compound; space group; case; functional; remark; result; lab value
VSrF₆; R-3m, #166; -; HSE06; -; maximum atom-resolved spin moment 0.836 Bohr magnetons; -
ordered Mo₀.₅W₀.₅Rh₂Cu; Cmmm, #65; -; r²SCAN; -; formation energy from the elements -0.2 eV atom⁻¹; -
In3AlN4; Cm; -; LDA; -; calculated minimum direct energy gap 0.286 eV; -
Sn₃ZrTe₈; R-3m, #166; -; sX-LDA; -; calculated bandgap energy 0.0 eV; -
BiSbS₂F₂; Pmn2₁, #31; -; r²SCAN+D3(BJ); -; calculated bandgap energy 1.9 eV; -
Cs2HfCl4Br2; I4/mmm; -; LDA; -; volume 29 Å3/atom; -
zinc-blende GaAs; F-43m; +1.5% shear strain between [110] and [001]; r²SCANh; -; "calculated minimum direct energy gap 1.490 eV; E_strained − E_unstrained 0.977 meV atom⁻¹; shearing stress 0.923 GPa"; unstrained GaAs (sphalerite, F-43m): band gap = 1.42 eV (298 K)
AgPdY₂; Fm-3m, #225; -; BEEF-vdW; -; volume 23 Å3/atom; -
Au₂MgF₈; C2/m, #12; -; LDA; -; formation energy from the elements -1.8 eV atom⁻¹; -
W₃Ti₂C₅; Amm2, #38; -; AM05; doubtful: it includes the strain energy of another functional's geometry; formation energy from the elements -0.1 eV atom⁻¹; -
Ni₂Nb; Fd-3m, #227; -; OFR2; -; density of states within about 0.2 eV of the Fermi energy 1.708 states/eV per atom; -
Cr2P2O7; C2/m; -; PBEsol; "not the ground state; without LO-TO splitting"; maximum zone-center phonon frequency (no LO-TO splitting) 1107 cm^-1; -